Formula & Space group & System & Method & Nearest-neighbor W-Ga distance (charge state +2) [Å] & Nearest-neighbor W-Ga distance (charge state +1) [Å] & Nearest-neighbor W-Ga distance (charge state 0) [Å] \\
\hline
ordered Ga0.5Al0.5Sb & P-4m2, #115 & W_{i}, ordered alloy & r2SCAN+rVV10 & 2.65 & 2.64 & 2.61 \\